Computed values

r2SCAN run on AlVO4 in Pnc2, orthorhombic finished: modulus of the vanadium nuclear quadrupole coupling e²Qq/h = 8.58 MHz, highest ν_NQR(V) = 1.72 MHz